Calculated properties

Task: estimate the rev-vdW-DF2 result for monoclinic Ag1 Ga1 P2 Se6 (C2).
Answer: photon energy at which the absorption coefficient reaches 10 μm⁻¹ 1.655 eV, reflectivity at 589 nm 37.30 %, index of refraction n for 589 nm light 3.691, Im(ñ) at 589 nm 1.241, index of refraction n for 193 nm light 1.898 and Im(ñ) at 193 nm 2.485

Q: What does HSE06 give for neutral Ga_Zn in orthorhombic Ba1 Ga1 Zn1 (Pnma) (supercell of 24 atoms)?
A: The density of states N(E) averaged over approximately EF ± 0.4 eV is 0.538 states/eV per atom.

Q: What does rVV10 give for a 2D sheet of orthorhombic vanadium diselenide (Cmce) (2-layer-thick film)?
A: The density of states N(E) averaged over approximately EF ± 0.2 eV is 0.274 states/eV per atom, the spin polarization ratio near the Fermi energy is -71.52 % and the highest spin moment of any atom is 0.960 μ_B.

Task: estimate the HSE06 result for Cd_Ag in tetragonal Ag1 Ta8 (I4/mmm) (sublattice concentration 1/5).
Answer: energy of substitution -0.1 eV

Task: estimate the HSE12s result for orthorhombic Ba2 Ga1 Si3 (Fmmm).
Answer: density of states N(E) averaged over approximately EF ± 0.4 eV 0.412 states/eV per atom

Task: estimate the r²SCAN result for neutral Al_P (site 2 of 2) in hexagonal Al3 N1 P2 (P63mc) (supercell of 48 atoms).
Answer: mean radial displacement of the defect's first coordination shell (positive outward) 0.160 Å and maximum host-atom displacement 0.267 Å

Task: estimate the HSE06 result for Au_Pt in L12 CoPt3 (sublattice concentration 1/24) (remark: doubtful).
Answer: total spin magnetic moment of the cell 25.75 μ_B

Q: What does r²SCAN give for Sb_S (site 1 of 2) in a sheet of Br2 S2 Zr1 (dopant: Sb, 25%) (remark: doubtful)?
A: The conduction band minimum below the vacuum level is 5.2 eV.

Q: What does MS-PBEl give for Ag_Au (6-fold site) in orthorhombic Au7 In1 Sb2 Sn2 (Fmmm) (sublattice concentration 1/14) (remark: doubtful: it includes the strain energy of another functional's geometry)?
A: The energy of substitution is 0.6 eV.

Q: What does r2SCAN+rVV10 give for Cd_Ga (site 4 of 4) in tetragonal Ga7 N2 P5 (I-4m2) (dopant: Cd, 7.14%)?
A: The theoretical largest energy gap near the Fermi level is 0.400 eV and the theoretical energy separation between the highest filled and lowest empty states is 0.000 eV.

Task: estimate the PET-OMAD-S (machine-learned potential) result for tetragonal Mo1 Nb3 W2 (P4mm).
Answer: VRH shear modulus G 69.60 GPa, VRH Young's modulus 187.8 GPa, C11 327.0 GPa, C12 154.0 GPa, C13 148.0 GPa and C33 314.1 GPa

Q: What does r2SCAN+D3(BJ)-ATM give for the trigonal N1 Ta1 W1 (10-10) surface (P31m) (18.0 Å thick film)?
A: The density of states N(E) averaged over approximately EF ± 0.2 eV is 0.507 states/eV per atom.